Relaxed structures from a DFT study of Si2H6 adsorbed on bare wurtzite ZnO(10-10)

They can include metastable forms and reference structures, such as a clean host or a free molecule. Learned potentials proposed many of the starting structures, and made any amorphous part.

A slab (H6O64Si2Zn64), relaxed in r2SCAN+rVV10 with the first 64 atoms held:
136
Lattice="12.9027 0 0 0 10.3924 0 0 0 30" pbc="T T F"
O 1.611 1.972 5
O 4.837 1.972 5
O 8.062 1.972 5
O 11.288 1.972 5
O 1.611 7.168 5
O 4.837 7.168 5
O 8.062 7.168 5
O 11.288 7.168 5
Zn 1.607 0.163 5.344
Zn 4.833 0.163 5.344
Zn 8.059 0.163 5.344
Zn 11.284 0.163 5.344
Zn 1.607 5.359 5.344
Zn 4.833 5.359 5.344
Zn 8.059 5.359 5.344
Zn 11.284 5.359 5.344
Zn 3.224 2.578 5.815
Zn 6.45 2.578 5.815
Zn 9.675 2.578 5.815
Zn 12.901 2.578 5.815
Zn 3.224 7.774 5.815
Zn 6.45 7.774 5.815
Zn 9.675 7.774 5.815
Zn 12.901 7.774 5.815
O 3.22 4.541 5.964
O 6.446 4.541 5.964
O 9.671 4.541 5.964
O 12.897 4.541 5.964
O 3.22 9.737 5.964
O 6.446 9.737 5.964
O 9.671 9.737 5.964
O 12.897 9.737 5.964
O 0.003 1.941 7.765
O 3.228 1.941 7.765
O 6.454 1.941 7.765
O 9.68 1.941 7.765
O 0.003 7.137 7.765
O 3.228 7.137 7.765
O 6.454 7.137 7.765
O 9.68 7.137 7.765
Zn -0.001 5.179 7.878
Zn 3.225 5.179 7.878
Zn 6.45 5.179 7.878
Zn 9.676 5.179 7.878
Zn -0.001 10.376 7.878
Zn 3.225 10.376 7.878
Zn 6.45 10.376 7.878
Zn 9.676 10.376 7.878
Zn 1.616 2.556 8.675
Zn 4.841 2.556 8.675
Zn 8.067 2.556 8.675
Zn 11.293 2.556 8.675
Zn 1.616 7.752 8.675
Zn 4.841 7.752 8.675
Zn 8.067 7.752 8.675
Zn 11.293 7.752 8.675
O 1.612 4.53 8.758
O 4.838 4.53 8.758
O 8.064 4.53 8.758
O 11.289 4.53 8.758
O 1.612 9.726 8.758
O 4.838 9.726 8.758
O 8.064 9.726 8.758
O 11.289 9.726 8.758
O 4.843 7.127 10.541
O 1.622 1.932 10.563
O 4.852 1.946 10.558
O 8.056 1.934 10.564
O 11.293 1.926 10.562
Zn 1.606 5.162 10.637
Zn 4.835 5.162 10.632
Zn 8.071 5.178 10.635
Zn 11.297 5.167 10.642
O 1.611 7.132 10.552
O 11.306 7.145 10.582
O 8.039 7.155 10.588
Zn 1.592 10.352 10.625
Zn 4.851 10.375 10.605
Zn 8.072 10.351 10.63
Zn 11.292 10.339 10.652
Zn 0.005 2.575 11.445
Zn 6.448 2.62 11.447
Zn 9.678 2.58 11.436
Zn 9.676 7.78 11.448
Zn 3.24 2.582 11.451
O 3.223 4.532 11.527
O 9.678 4.541 11.544
Zn 6.399 7.746 11.517
Zn 0.035 7.767 11.503
Zn 3.235 7.761 11.454
O 3.244 9.736 11.492
O 6.439 9.72 11.532
O -0.001 4.535 11.556
O 6.456 4.574 11.552
O 0.004 9.731 11.564
O 9.668 9.742 11.567
O 3.249 1.894 13.347
O 6.452 1.934 13.338
O 3.263 7.176 13.297
Zn 3.127 10.322 13.34
O 0.022 1.913 13.357
O 9.669 1.94 13.356
Zn 3.237 5.209 13.443
O 0.049 7.15 13.419
O 9.671 7.15 13.373
Zn 6.538 10.373 13.366
Zn 0.014 5.18 13.508
Zn 6.429 5.209 13.493
Zn 9.688 5.177 13.491
O 6.352 7.209 13.453
Zn 0.027 10.327 13.525
Zn 9.672 10.364 13.522
Zn 1.641 2.752 13.945
Zn 8.057 2.79 13.943
Zn 11.307 2.74 13.952
Zn 8.041 7.922 13.998
Zn 11.311 7.942 13.982
Zn 4.84 2.703 14.124
O 4.827 4.544 14.276
O 1.643 4.559 14.288
O 8.053 4.599 14.294
O 11.296 4.552 14.299
Zn 1.69 7.824 14.261
O 1.646 9.71 14.319
O 8.04 9.749 14.335
O 11.289 9.758 14.323
O 4.846 9.842 14.389
Zn 4.775 7.615 14.537
H 4.975 1.645 15.724
Si 4.781 0.134 15.888
H 2.069 7.24 16.006
Si 3.544 7.111 16.491
H 3.453 10.381 16.515
H 5.891 10.084 16.757
H 3.558 5.701 16.954
H 3.504 7.983 17.697

A slab (H6O64Si2Zn64), relaxed in r2SCAN+rVV10 with the first 64 atoms held:
136
Lattice="12.9027 0 0 0 10.3924 0 0 0 30" pbc="T T F"
O 1.611 1.972 5
O 4.837 1.972 5
O 8.062 1.972 5
O 11.288 1.972 5
O 1.611 7.168 5
O 4.837 7.168 5
O 8.062 7.168 5
O 11.288 7.168 5
Zn 1.607 0.163 5.344
Zn 4.833 0.163 5.344
Zn 8.059 0.163 5.344
Zn 11.284 0.163 5.344
Zn 1.607 5.359 5.344
Zn 4.833 5.359 5.344
Zn 8.059 5.359 5.344
Zn 11.284 5.359 5.344
Zn 3.224 2.578 5.815
Zn 6.45 2.578 5.815
Zn 9.675 2.578 5.815
Zn 12.901 2.578 5.815
Zn 3.224 7.774 5.815
Zn 6.45 7.774 5.815
Zn 9.675 7.774 5.815
Zn 12.901 7.774 5.815
O 3.22 4.541 5.964
O 6.446 4.541 5.964
O 9.671 4.541 5.964
O 12.897 4.541 5.964
O 3.22 9.737 5.964
O 6.446 9.737 5.964
O 9.671 9.737 5.964
O 12.897 9.737 5.964
O 0.003 1.941 7.765
O 3.228 1.941 7.765
O 6.454 1.941 7.765
O 9.68 1.941 7.765
O 0.003 7.137 7.765
O 3.228 7.137 7.765
O 6.454 7.137 7.765
O 9.68 7.137 7.765
Zn -0.001 5.179 7.878
Zn 3.225 5.179 7.878
Zn 6.45 5.179 7.878
Zn 9.676 5.179 7.878
Zn -0.001 10.376 7.878
Zn 3.225 10.376 7.878
Zn 6.45 10.376 7.878
Zn 9.676 10.376 7.878
Zn 1.616 2.556 8.675
Zn 4.841 2.556 8.675
Zn 8.067 2.556 8.675
Zn 11.293 2.556 8.675
Zn 1.616 7.752 8.675
Zn 4.841 7.752 8.675
Zn 8.067 7.752 8.675
Zn 11.293 7.752 8.675
O 1.612 4.53 8.758
O 4.838 4.53 8.758
O 8.064 4.53 8.758
O 11.289 4.53 8.758
O 1.612 9.726 8.758
O 4.838 9.726 8.758
O 8.064 9.726 8.758
O 11.289 9.726 8.758
O 1.612 1.933 10.556
O 4.827 1.938 10.564
O 8.062 1.934 10.561
O 11.299 1.938 10.562
Zn 1.614 5.155 10.639
Zn 4.84 5.154 10.642
Zn 8.066 5.154 10.642
Zn 11.292 5.158 10.641
O 1.614 7.128 10.557
O 4.839 7.129 10.562
O 8.071 7.129 10.56
O 11.301 7.133 10.565
Zn 1.61 10.354 10.632
Zn 4.843 10.357 10.634
Zn 8.065 10.352 10.64
Zn 11.289 10.356 10.636
Zn 6.445 2.578 11.439
Zn 9.681 2.582 11.435
Zn 6.455 7.779 11.433
Zn 9.685 7.78 11.438
Zn 0.013 2.596 11.452
Zn 3.209 2.591 11.459
Zn 0.014 7.764 11.464
Zn 3.22 7.762 11.451
O -0.001 9.726 11.537
O 3.226 9.724 11.529
O 3.226 4.548 11.553
O 6.453 4.536 11.551
O 9.679 4.54 11.552
O 0.002 4.554 11.556
O 6.451 9.737 11.552
O 9.678 9.738 11.551
O 12.897 1.953 13.343
O 6.466 7.136 13.346
O 3.213 1.949 13.355
O 6.443 1.942 13.357
O 9.675 1.948 13.35
O 0.034 7.144 13.384
O 3.215 7.129 13.363
O 9.689 7.146 13.354
Zn 3.251 10.377 13.431
Zn 12.883 10.384 13.446
Zn 0.026 5.164 13.511
Zn 3.204 5.152 13.506
Zn 6.452 5.171 13.496
Zn 9.681 5.18 13.498
Zn 6.449 10.37 13.501
Zn 9.676 10.376 13.496
Zn 4.826 2.765 13.97
Zn 8.059 2.764 13.963
Zn 11.289 2.776 13.956
Zn 4.843 7.931 13.954
Zn 8.074 7.963 13.965
Zn 11.309 7.951 13.973
Zn 1.636 7.936 14.089
Zn 1.601 2.671 14.162
O 1.615 4.522 14.338
O 4.837 4.575 14.317
O 8.068 4.572 14.315
O 11.296 4.583 14.318
O 4.83 9.743 14.302
O 1.615 9.808 14.273
O 8.064 9.771 14.321
O 11.293 9.767 14.306
H 1.252 1.627 15.802
H 3.48 0.689 16.09
H 1.979 7.918 16.148
H 12.69 8.916 16.366
Si 2.109 0.707 16.653
Si 1.176 8.97 16.884
H 2.163 1.422 17.96
H 1.171 8.495 18.297

A slab (H6O64Si2Zn64), relaxed in r2SCAN+rVV10 with the first 64 atoms held:
136
Lattice="12.9027 0 0 0 10.3924 0 0 0 30" pbc="T T F"
O 1.611 1.972 5
O 4.837 1.972 5
O 8.062 1.972 5
O 11.288 1.972 5
O 1.611 7.168 5
O 4.837 7.168 5
O 8.062 7.168 5
O 11.288 7.168 5
Zn 1.607 0.163 5.344
Zn 4.833 0.163 5.344
Zn 8.059 0.163 5.344
Zn 11.284 0.163 5.344
Zn 1.607 5.359 5.344
Zn 4.833 5.359 5.344
Zn 8.059 5.359 5.344
Zn 11.284 5.359 5.344
Zn 3.224 2.578 5.815
Zn 6.45 2.578 5.815
Zn 9.675 2.578 5.815
Zn 12.901 2.578 5.815
Zn 3.224 7.774 5.815
Zn 6.45 7.774 5.815
Zn 9.675 7.774 5.815
Zn 12.901 7.774 5.815
O 3.22 4.541 5.964
O 6.446 4.541 5.964
O 9.671 4.541 5.964
O 12.897 4.541 5.964
O 3.22 9.737 5.964
O 6.446 9.737 5.964
O 9.671 9.737 5.964
O 12.897 9.737 5.964
O 0.003 1.941 7.765
O 3.228 1.941 7.765
O 6.454 1.941 7.765
O 9.68 1.941 7.765
O 0.003 7.137 7.765
O 3.228 7.137 7.765
O 6.454 7.137 7.765
O 9.68 7.137 7.765
Zn -0.001 5.179 7.878
Zn 3.225 5.179 7.878
Zn 6.45 5.179 7.878
Zn 9.676 5.179 7.878
Zn -0.001 10.376 7.878
Zn 3.225 10.376 7.878
Zn 6.45 10.376 7.878
Zn 9.676 10.376 7.878
Zn 1.616 2.556 8.675
Zn 4.841 2.556 8.675
Zn 8.067 2.556 8.675
Zn 11.293 2.556 8.675
Zn 1.616 7.752 8.675
Zn 4.841 7.752 8.675
Zn 8.067 7.752 8.675
Zn 11.293 7.752 8.675
O 1.612 4.53 8.758
O 4.838 4.53 8.758
O 8.064 4.53 8.758
O 11.289 4.53 8.758
O 1.612 9.726 8.758
O 4.838 9.726 8.758
O 8.064 9.726 8.758
O 11.289 9.726 8.758
O 1.617 1.933 10.556
O 4.833 1.938 10.562
O 8.069 1.934 10.561
O 11.305 1.937 10.564
Zn 1.613 5.155 10.639
Zn 4.838 5.158 10.641
Zn 8.065 5.154 10.642
Zn 11.29 5.154 10.642
O 1.615 7.128 10.557
O 4.831 7.133 10.565
O 8.061 7.13 10.56
O 11.292 7.129 10.562
Zn 1.617 10.354 10.632
Zn 4.841 10.357 10.636
Zn 8.066 10.352 10.64
Zn 11.287 10.357 10.633
Zn 6.451 2.583 11.435
Zn 9.687 2.578 11.439
Zn 6.446 7.78 11.438
Zn 9.677 7.779 11.433
Zn 0.02 2.591 11.459
Zn 3.216 2.596 11.452
Zn 0.009 7.762 11.451
Zn 3.215 7.764 11.464
O 0.001 9.724 11.529
O 3.228 9.726 11.537
O 0.001 4.548 11.553
O 6.451 4.541 11.552
O 9.677 4.536 11.551
O 3.226 4.554 11.557
O 6.452 9.738 11.551
O 9.679 9.737 11.553
O 3.234 1.953 13.344
O 9.666 7.136 13.347
O 0.015 1.948 13.356
O 6.457 1.948 13.35
O 9.688 1.942 13.357
O 0.013 7.129 13.364
O 3.196 7.144 13.384
O 6.442 7.146 13.354
Zn 3.247 10.384 13.446
Zn 12.881 10.376 13.432
Zn 0.023 5.152 13.506
Zn 3.203 5.163 13.511
Zn 6.45 5.18 13.498
Zn 9.679 5.171 13.497
Zn 6.456 10.377 13.496
Zn 9.682 10.37 13.501
Zn 4.842 2.776 13.956
Zn 8.073 2.764 13.963
Zn 11.306 2.764 13.97
Zn 11.288 7.933 13.955
Zn 4.823 7.952 13.974
Zn 8.058 7.963 13.964
Zn 1.593 7.933 14.09
Zn 1.628 2.671 14.162
O 1.613 4.523 14.338
O 4.835 4.582 14.319
O 8.063 4.572 14.316
O 11.293 4.574 14.318
O 11.301 9.744 14.304
O 1.613 9.806 14.273
O 4.838 9.769 14.306
O 8.067 9.77 14.321
H 1.972 1.627 15.807
H 12.652 0.676 16.096
H 1.261 7.913 16.144
H 3.45 8.92 16.361
Si 1.121 0.701 16.657
Si 2.061 8.968 16.881
H 1.063 1.412 17.966
H 2.071 8.492 18.292

A slab (H6O64Si2Zn64), relaxed in r2SCAN+rVV10 with the first 64 atoms held:
136
Lattice="12.9027 0 0 0 10.3924 0 0 0 30" pbc="T T F"
O 1.611 1.972 5
O 4.837 1.972 5
O 8.062 1.972 5
O 11.288 1.972 5
O 1.611 7.168 5
O 4.837 7.168 5
O 8.062 7.168 5
O 11.288 7.168 5
Zn 1.607 0.163 5.344
Zn 4.833 0.163 5.344
Zn 8.059 0.163 5.344
Zn 11.284 0.163 5.344
Zn 1.607 5.359 5.344
Zn 4.833 5.359 5.344
Zn 8.059 5.359 5.344
Zn 11.284 5.359 5.344
Zn 3.224 2.578 5.815
Zn 6.45 2.578 5.815
Zn 9.675 2.578 5.815
Zn 12.901 2.578 5.815
Zn 3.224 7.774 5.815
Zn 6.45 7.774 5.815
Zn 9.675 7.774 5.815
Zn 12.901 7.774 5.815
O 3.22 4.541 5.964
O 6.446 4.541 5.964
O 9.671 4.541 5.964
O 12.897 4.541 5.964
O 3.22 9.737 5.964
O 6.446 9.737 5.964
O 9.671 9.737 5.964
O 12.897 9.737 5.964
O 0.003 1.941 7.765
O 3.228 1.941 7.765
O 6.454 1.941 7.765
O 9.68 1.941 7.765
O 0.003 7.137 7.765
O 3.228 7.137 7.765
O 6.454 7.137 7.765
O 9.68 7.137 7.765
Zn -0.001 5.179 7.878
Zn 3.225 5.179 7.878
Zn 6.45 5.179 7.878
Zn 9.676 5.179 7.878
Zn -0.001 10.376 7.878
Zn 3.225 10.376 7.878
Zn 6.45 10.376 7.878
Zn 9.676 10.376 7.878
Zn 1.616 2.556 8.675
Zn 4.841 2.556 8.675
Zn 8.067 2.556 8.675
Zn 11.293 2.556 8.675
Zn 1.616 7.752 8.675
Zn 4.841 7.752 8.675
Zn 8.067 7.752 8.675
Zn 11.293 7.752 8.675
O 1.612 4.53 8.758
O 4.838 4.53 8.758
O 8.064 4.53 8.758
O 11.289 4.53 8.758
O 1.612 9.726 8.758
O 4.838 9.726 8.758
O 8.064 9.726 8.758
O 11.289 9.726 8.758
O 1.616 1.934 10.547
O 4.823 1.951 10.565
O 8.041 1.961 10.591
O 11.301 1.955 10.576
Zn 1.594 5.182 10.592
Zn 4.863 5.174 10.599
Zn 8.082 5.162 10.63
Zn 11.292 5.152 10.642
O 1.632 7.144 10.565
O 4.835 7.139 10.562
O 8.049 7.137 10.569
O 11.306 7.127 10.571
Zn 1.6 10.359 10.633
Zn 4.843 10.375 10.628
Zn 8.066 10.371 10.639
Zn 11.288 10.367 10.638
O 3.224 4.477 11.428
Zn 9.678 7.769 11.442
Zn 3.205 2.493 11.537
Zn 0.042 2.563 11.489
Zn 6.402 2.554 11.515
Zn 9.677 2.591 11.453
O 6.452 4.529 11.529
Zn 0.025 7.781 11.468
Zn 3.241 7.846 11.464
Zn 6.427 7.821 11.466
O 9.676 9.732 11.541
O 12.895 9.735 11.542
O 3.226 9.79 11.54
O 0.025 4.543 11.56
O 9.684 4.555 11.576
O 6.451 9.777 11.551
Zn 3.197 5.222 13.154
O 3.216 7.14 13.311
O 0.065 1.966 13.368
O 3.185 1.979 13.429
O 9.674 1.964 13.374
Zn 6.6 5.24 13.358
Zn 12.855 5.156 13.435
O 0.03 7.113 13.377
O 9.677 7.126 13.37
O 6.46 7.173 13.35
O 6.327 1.977 13.451
Zn 9.691 5.152 13.546
Zn 0.014 10.376 13.48
Zn 3.247 10.354 13.5
Zn 6.389 10.356 13.512
Zn 9.681 10.384 13.481
Zn 8.017 2.695 13.989
Zn 11.332 2.706 14.001
Zn 8.071 8.006 13.952
Zn 11.308 7.952 13.951
O 4.848 4.716 14.184
Zn 1.64 7.899 14.159
O 8.055 4.523 14.329
O 11.32 4.533 14.347
Zn 4.826 7.78 14.318
O 1.616 9.745 14.291
O 4.819 9.656 14.308
O 8.052 9.818 14.292
O 11.294 9.764 14.283
Zn 4.746 2.576 14.413
O 1.691 4.646 14.365
Zn 1.605 2.295 14.582
H 4.711 6.659 15.647
Si 4.482 5.014 15.792
H 1.843 6.755 15.783
H 4.447 3.157 15.936
Si 2.117 5.237 15.855
H 1.49 2.296 16.11
H 5.449 4.944 16.908
H 1.288 4.762 16.981
